bare Cu(111) versus amorphous Si3N4 with 4.3 NH2 and 4.3 NH per nm², initial uptake of tetrakis(tert-butoxo)hafnium after the inhibitor pyridine (100 Pa; a layer with a one-molecule gap in each cell wherever it stays), precursor at 10 Pa by transition-state theory on optB88-vdW//r²SCAN+rVV10 (no better than guessing on published processes) (remark: r2SCAN+rVV10 missed its lab check on sticking probabilities; first steps on ideal surfaces, not a film's selectivity; one patch of a glass that a learned potential made; the limits are for a further step that takes 1 s or no time; the slab has a lower form; this approach missed its lab check on selectivity; uptake on Cu(111) is rough) => lower limit of log10 of the uptake-rate ratio Cu(111)/Si₃N₄ at 250 °C -3.7, lower limit of log10 of the uptake-rate ratio Cu(111)/Si₃N₄ at 350 °C -4.7, log10(uptake rate on Cu(111) / uptake rate on Si₃N₄) at 250 °C, upper limit -0.7, log10(uptake rate on Cu(111) / uptake rate on Si₃N₄) at 350 °C, upper limit -0.3
an antiparallel bilayer of PtSe2 sliding from AbC AcB to AbC BaC stacking, at -4% biaxial strain, sites lettered from the bottom, anions in capitals by r²SCAN+rVV10 (remark: not checked against measurements) => theoretical shear strength for interlayer slip 401 MPa, C11 (2D, monolayer) 88.8 N/m, C12 (2D, monolayer) 30.5 N/m
TiAs2 (Pnnm), r2SCAN structure, axes c < a < b by r²SCAN+SOC => Sharvin conductance per unit area through the (001) plane 0.118 ×10¹⁵ S/m², Sharvin conductance per unit area through the (100) plane 0.0793 ×10¹⁵ S/m², Sharvin conductance per unit area through the (010) plane 0.150 ×10¹⁵ S/m², Sharvin conductance per unit area through the (110) plane 0.106 ×10¹⁵ S/m², Sharvin conductance per unit area through the (101) plane 0.117 ×10¹⁵ S/m², Sharvin conductance per unit area through the (011) plane 0.122 ×10¹⁵ S/m²
alpha-quartz silicon(IV) oxide (P3₂21), Cu–C complex (Cuᵢ–C_Si), charge +1, atom: C with 4 O at 1.36 to 1.45 Å, part of the defect by r²SCAN ΔSCF (remark: such values missed their lab check) => C 1s core-level binding energy shift relative to substitutional C on the Si site in charge state 0 1.03 eV, C 1s initial-state CLS vs. C_Si (q = 0) 1.20 eV, final-state contribution to the C 1s core-level shift relative to C on the Si site in charge state 0 -0.17 eV
bare InP(110), reaction SiH4(g) → SiH3* + H* (dissociative adsorption; SiH3 goes to the P atom and H to the In atom) at two top atoms that surface each other across a trough (bare In and bare P), computational cell spanning 1.47 nm^2 by r²SCAN+rVV10 (remark: its k-points omit Γ, so the gap may be too wide) => vacuum-aligned highest occupied eigenvalue of the initial slab -5.61 eV, pre-reaction slab LUMO (vs. vacuum) -3.66 eV
CO on hydroxylated rutile SnO₂ (110) with 4.7 on-top OH and 4.7 bridging OH groups per nm², molecular adsorbate, areal density 0.78 nm⁻² by rev-vdW-DF2//r²SCAN+rVV10 (remark: not checked against measurements; depends on the slab's thickness) => E_ad (negative values indicate attraction to the surface) -0.19 eV
thiospinel CuIr2S4 (Fd-3m), r2SCAN structure by LAK + Boltzmann transport with a constant mean free path (remark: not checked against measurements) => transverse orbital magnetoresistance ratio averaged over three axes for field times mean free path of 100 T nm 1.3 %, transverse orbital magnetoresistance ratio averaged over three axes for field times mean free path of 1000 T nm 43 %, longitudinal orbital MR (three-axis average, field × mean free path = 100 T nm) 0.82 %, longitudinal orbital MR (three-axis average, field × mean free path = 1000 T nm) 20 %
Ru(0001) slab with adsorbed cyclo[C(C(CH₂)₂)CH(O)CHC(CH₂)CHCH] by rev-vdW-DF2 (remark: this method missed its lab check) => ΔE_form with CH₄, H₂O and H₂ gases as the energy reference 7.05 eV
reaction [Cu(NH₂OH)(H₂O)₅]²⁺ ⇌ [Cu(NH₂OH)(OH)(H₂O)₃]⁺ + H₂O + H⁺ in aqueous solution, ligand, in any protonation state: hydroxylamine by r²SCAN-D4/SMD//B3LYP-D4 with 12 explicit outer waters (remark: the same calculation in ωB97M-V/SMD missed its lab check; the method's mean absolute error on like measurements is 2.6 log units) => pKa value at 25 °C 2.3
InGaZnO4 (P2/m), Mg on Zn's site next to interstitial H, Ga and Zn ordered in rows, charge +1, C1 symmetry, local vibrational mode: the highest of 3, mainly a stretch of O-H by r²SCAN => KE(defect H)/KE(mode) 0.95, mode kinetic energy fraction on O at 0.97 Å from the defect's H 0.05
amorphous 2:2:1 indium-gallium-zinc oxide, O atom (bonded to 2 In, 1 Ga and 1 Zn; 3.82 Å from the defect) at interstitial H (charge -1; as a hydroxyl; nearest metals In at 2.5 Å, In at 2.7 Å, Ga at 2.8 Å, In at 2.8 Å and In at 2.9 Å) by r²SCAN (remark: not checked against measurements; a learned potential made the glass; metals trap two of the electrons, and in HSE06 such forms are almost never as stable as charge +1; without the cell's charged background, about 0.2 eV higher per unit of positive charge; with the core hole its sign may differ) => initial-state O 1s core-level binding energy shift relative to the O average in the defect-free film -0.14 eV, initial-state O 1s core-level shift (CLS) from the same atom's binding energy in the pristine structure 0.04 eV
interstitial hydrogen in amorphous indium gallium oxide (In:Ga = 1:2), 180-atom cell, configuration 2 by DD-PBE0 + transition-state theory with r²SCAN prefactors (remark: a learned potential made the glass; the activation energy is too high, to judge by measurements) => activation energy of the defect's diffusivity at charge +1, 100 to 400 °C 1.30 eV, log10 of the diffusion pre-exponential factor D_0 in cm²/s, charge state +1, 100 to 400 °C -1.1